DFT results

With r²SCAN+rVV10, we obtain for UO2(SeO3) (P21/m) a shear modulus of 24 GPa and an elastic modulus of 58 GPa. With r2SCAN, we obtain for intermetallic Y8Rh3Pd21 (P4mm, #99) a net magnetization of 0.00 Bohr magnetons per atom. With r²SCAN+rVV10, we obtain for In4SbTe3 (I4/mmm, #139) an incompressibility of 53 GPa. Calculations on the (001) NaNb8C6S4 surface (P2/m, #10) with r2SCAN yield a work function φ of 1.53 eV. Calculations on FeAsO4 (C2221) with r2SCAN yield a mass per unit volume of 3.33 g/cm^3 and a cohesive energy of the solid of 4.58 eV/atom. In the lab, FeAsO4 (monoclinic, P21/c) shows a density of 4.32 g/cm³ (single crystal, specific gravity). With r2SCAN, we obtain for lanthanum nickel germanide (LaNi9Ge4) (I4/mcm, #140) a computed band gap Eg of 0.00 eV. Calculations on potassium gadolinium copper oxide (KGdCu2O4) (P4/mmm, #123) with r²SCAN+U+rVV10 yield a mass per unit volume of 6.17 g/cm^3 and a ΔE vs. competing phases of 12 meV/atom. Calculations on La3InHf5Se3S10 (Fmm2) with r2SCAN yield a net magnetization of 0.00 Bohr magnetons per atom. With r²SCAN+rVV10, we obtain for the (001) facet of barium copper titanium sulfide (BaCu2TiS4) (P2221, #17) (atoms: as cut) an ionization potential (semilocal DFT) of 1.41 eV and an E_vac − E_CBM (semilocal DFT) of -0.07 eV. Calculations on the (101) facet of magnesium thallium tin arsenide (Mg2TlSn2As5) (P1, #1) with r2SCAN (remark: may be polar) yield a surface energy σ of 0.67 J/m2. Calculations on the (001) intermetallic CuHg2Ga surface (I4/mcm, #140) with r2SCAN yield a work function φ of 4.30 eV. Calculations on a neutral vacancy on the oxygen sublattice (V_O) in sodium lithium beryllium oxide (NaLiBe3O4) (I41/a, #88) with r2SCAN yield a change in net spin moment caused by a single vacancy of 0.00 Bohr magnetons. Calculations on intermetallic Co3PtCu2 (P-3m1, #164) with r2SCAN (remark: the magnetic order is undecided) yield a net magnetization of 1.00 Bohr magnetons per atom. With r²SCANh, we obtain for magnesium molybdenum oxide (MgMoO3) (P-1, #2) a net magnetization of 0.00 Bohr magnetons per atom. Calculations on Ba16Y7PdMo8O48 (I4/mmm, #139) with r²SCAN+U yield a net magnetization of 0.09 Bohr magnetons per atom. With r²SCAN+rVV10, we obtain for Se2S7 (P31, #144) a formation energy from the elements of 0.04 eV/atom.